formula  symmetry  system  method  remark  result
Hf₂Ti₃Pt  #166  -  HSEsol  without LO-TO splitting  top optical phonon 383 cm⁻¹
HfSn₂S₆  #148  at 2 GPa  PET-OMAD-S+D3(BJ) (machine-learned potential)  -  lowest optical phonon at the zone centre (negative if imaginary) 55.53 cm⁻¹
AgCu₂PS₄  #121  -  PET-OMAD-S+D3(BJ) (machine-learned potential)  -  energy of formation -0.34 eV per atom
W₂Te₃Se  #8  -  r²SCAN+rVV10  -  highest zone-centre vibration of the computed cell 267.0 cm⁻¹; energy of mixing from WSe2 and WTe2 in the P63/mmc structure 16.30 meV/atom
Tl₂SnPbSe₃  #8  -  r²SCAN  -  mean electron mass 0.18 electron masses
Be₄ZnS₅  #160  -  PBEsol  -  hole mass (harmonic mean over directions) 0.593 m_e
PoCl  #12  +0.75% biaxial strain in the (001) plane  HSE06+D3(BJ)  -  volume 29.5 Å³ per atom
Li₄Hf₂ZnIn₅  #139  -  r²SCAN+SOC  -  density of states within about 0.4 eV of the Fermi level 0.345 states/eV per atom; energy of mixing from Li2HfZn3 and Li2HfIn3 in the P4/mmm structure 4.833 meV/atom
KRhS2  P-3m1  -  PBEsol  doubtful: two programs disagree under PBEsol  mean lattice thermal conductivity at 300 K 14.15 W/(m K); mean lattice thermal conductivity at 300 K with a single isotope of each element 14.42 W/(m K)
KHg₂InSe₄  #23  -  PBEsol+D3(BJ)  doubtful: it includes the strain energy of another functional's geometry  energy of formation -0.46 eV per atom
LiYS₂  #141  +1.6% biaxial strain in the (001) plane  r²SCAN  -  lattice constant a 5.517 Å; lattice constant c 11.05 Å; density 3.160 g/cm³; mean distance to the nearest neighbour 2.723 Å; shortest distance from Li to its first shell of neighbours 2.759 Å; longest distance from Li to its first shell of neighbours 2.813 Å
Mg₂SSe  #141  at 2 GPa  SevenNet-l3i5 (machine-learned potential)  -  volume 18.9 Å³ per atom